Calculated properties

optB88-vdW gives tetragonal PbSnZnRh₄Fe (I-4m2, tetragonal) an electronic density of states near the Fermi level (within about 0.4 eV) of 0.667 states/eV per atom, a spin polarisation in the vicinity of the Fermi level of -52.74 % and a maximum site-projected spin moment of 3.020 μB.

PBEsol predicts that a slab model of the (0001) surface of In₃Ti₄ (t_film ≈ 12 Å, surface ∥ parent {0001}_hex, Mg replacing the outermost In) has an electronic density of states near the Fermi level (within about 0.2 eV) of 1.396 states/eV per atom, a spin polarisation in the vicinity of the Fermi level of 2.58 % and a maximum site-projected spin moment of 1.024 μB.

PBEsol+SOC predicts that the (110) tetragonal PdRhFe surface (P4/nmm, tetragonal) (d_slab = 3.8 Å) has an electron work function of 4.9 eV.

PBEsol predicts that tetragonal Au₂YMg (P4/mmm, tetragonal) has a bulk modulus B0 of 89 GPa.

LDA gives the (11-20) surface of MgZn3SSe3 (P3m1) (9.9 Å film) an IP of 6.1 eV.

HSE06 gives the point defect C_N (next to 3 Mg, 1 Ti and 2 Zr) in monoclinic TiZrMg₂N₄ (P2/m, monoclinic) (on 1 of 16 sublattice sites) a ΔE_sub of 4.3 eV.

r2SCAN predicts that the (010) monoclinic PdIrSi₂ surface (P2₁/m, monoclinic) (d_slab = 3.5 Å) has a surface energy γ of 1.7 J m-2.

r2SCAN predicts that the (100) surface of ZrTiAs2Te2 (Imm2) (5.4 Å film) has an electron work function of 4.1 eV.

HSE06 predicts that Y substituting for W in hexagonal WSi2 (P6222) (1 in 9) has a calculated highest occupied to lowest unoccupied eigenvalue gap of 0.000 eV.

mBEEF gives tetragonal Rh₄MnSr₂Sb₃ (P-4m2, tetragonal) (remark: not the ground state; doubtful: it includes the strain energy of another functional's geometry) an E_f of -0.8 eV atom⁻¹.

OFR2 gives the point defect Sc_Hf in cubic Hf₃La₂O₉ (I23, cubic) (on 1 of 6 sublattice sites) a total magnetization of the cell of 1 μB and a maximum site-projected spin moment of 0.260 μB.

r²SCAN+D3(BJ) predicts that trigonal V₂TiBaO₈ (P-3m1, trigonal) has a calculated E_gap of 2.7 eV.